Calculated properties

## MgHgZn2Te4 [Aem2]
PET-OMAD-S+D3(BJ) (machine-learned potential) results
transverse speed of sound in a polycrystal: 1.601 km/s
elastic Debye temperature: 173.2 K

## NaCuI₆ [P1̄]
DFT-r2SCAN results
transverse speed of sound in a polycrystal: 0.970 km/s
elastic Debye temperature: 91.85 K

## NbMoGa₆ [P4/mmm]
DFT-r2SCAN results
transverse speed of sound in a polycrystal: 3.185 km/s
elastic Debye temperature: 423.6 K

## Ba₂HfO₄ [I4/mmm], at 15 GPa
DFT-r2SCAN results
transverse speed of sound in a polycrystal: 2.841 km/s
elastic Debye temperature: 384.9 K

## CuCNSe [P6₃mc]
DFT-PBEsol results
transverse speed of sound in a polycrystal: 2.019 km/s
elastic Debye temperature: 252.7 K

## Li₂Ga₂S₃Te [C2]
DFT-PBEsol results
transverse speed of sound in a polycrystal: 2.305 km/s
elastic Debye temperature: 274.5 K

## Mg2SbP3 [Cmc21]
DFT-r2SCAN results
transverse speed of sound in a polycrystal: 2.882 km/s
elastic Debye temperature: 328.9 K

## Fe₅Co₂Sn [I4/mmm]
DFT-r2SCAN results
transverse speed of sound in a polycrystal: 2.915 km/s
elastic Debye temperature: 415.6 K

## Cr₃AlN₂ [P6₃/mmc]
DFT-PBEsol results
transverse speed of sound in a polycrystal: 4.171 km/s
elastic Debye temperature: 644.8 K

## PuSi₃ [P4/mmm]
DFT-r2SCAN results
transverse speed of sound in a polycrystal: 3.149 km/s
elastic Debye temperature: 407.4 K

## Mn₅Au [Cmmm]
DFT-r2SCAN results
transverse speed of sound in a polycrystal: 2.361 km/s
elastic Debye temperature: 315.1 K

## CoPtNi₃Al₅ [I4/mmm]
MACE-MPA-0 (machine-learned potential) results
transverse speed of sound in a polycrystal: 2.895 km/s
elastic Debye temperature: 417.9 K

## Sc₃FeSe₆ [R3̄]
DFT-PBEsol results
transverse speed of sound in a polycrystal: 2.022 km/s
elastic Debye temperature: 240.4 K

## Ba₂Mg₄CoPt [Pm]
MACE-MPA-0 (machine-learned potential) results
transverse speed of sound in a polycrystal: 2.142 km/s
elastic Debye temperature: 236.0 K

## Ti₂CoAg [I4/mmm]
DFT-r2SCAN results
remark: doubtful
transverse speed of sound in a polycrystal: 2.508 km/s
elastic Debye temperature: 336.5 K

## Ru₂In₃Pb [Pmma]
MACE-MPA-0 (machine-learned potential) results
transverse speed of sound in a polycrystal: 2.014 km/s
elastic Debye temperature: 238.1 K

## SrGe₃Te₄ [Pm]
DFT-PBEsol results
transverse speed of sound in a polycrystal: 1.815 km/s
elastic Debye temperature: 196.8 K

## CrPt₂Cd [P4/mmm], on the lattice of CrPt2Ag
DFT-PBEsol results
transverse speed of sound in a polycrystal: 2.441 km/s
elastic Debye temperature: 332.9 K

## LaCoAs [I4₁md], on the lattice of LaPtAs
DFT-PBEsol results
transverse speed of sound in a polycrystal: 2.068 km/s
elastic Debye temperature: 244.2 K

## CrNiPd₆ [P4/mmm]
DFT-PBEsol results
remark: not the ground state; doubtful
transverse speed of sound in a polycrystal: 2.576 km/s
elastic Debye temperature: 358.2 K

## SrCaZnP₂ [Cmc2₁]
DFT-PBEsol results
transverse speed of sound in a polycrystal: 3.092 km/s
elastic Debye temperature: 360.7 K

## InAl₄PAs₄ [Imm2]
DFT-r2SCAN results
transverse speed of sound in a polycrystal: 3.274 km/s
elastic Debye temperature: 379.1 K

## In4SnSb2Se [Aem2]
PET-OMAD-S (machine-learned potential) results
transverse speed of sound in a polycrystal: 1.677 km/s
elastic Debye temperature: 173.6 K

## Sc3RhCo2 [I4/mmm], I4/mmm order with 67% unlike pairs
PET-OMat-S (machine-learned potential) results
transverse speed of sound in a polycrystal: 2.961 km/s
elastic Debye temperature: 392.5 K

## TiV₂CN₂ [I4/mmm]
DFT-PBEsol results
transverse speed of sound in a polycrystal: 5.826 km/s
elastic Debye temperature: 928.7 K

## CoFe [P3̄m1]
DFT-r2SCAN results
transverse speed of sound in a polycrystal: 3.753 km/s
elastic Debye temperature: 551.7 K

## MnHg3Se4 [P-43m]
DFT-PBEsol results
transverse speed of sound in a polycrystal: 1.361 km/s
elastic Debye temperature: 151.5 K

## YAl₂GaN₄ [Cmmm]
DFT-PBEsol results
transverse speed of sound in a polycrystal: 4.700 km/s
elastic Debye temperature: 716.6 K

## ZrTi₂Pt₂NiGe₃ [P1], P1 order with 56% unlike pairs
PET-OMat-S+D3(BJ) (machine-learned potential) results
transverse speed of sound in a polycrystal: 2.721 km/s
elastic Debye temperature: 351.6 K

## lithium pertechnetate [Cmcm]
DFT-PBEsol results
transverse speed of sound in a polycrystal: 2.338 km/s
elastic Debye temperature: 326.4 K

## lithium sulfide [P6₃/mmc]
DFT-r2SCAN results
transverse speed of sound in a polycrystal: 3.934 km/s
elastic Debye temperature: 517.8 K

## Mg₂HgZnSeTe₃ [P1]
PET-OMat-S (machine-learned potential) results
transverse speed of sound in a polycrystal: 1.707 km/s
elastic Debye temperature: 179.5 K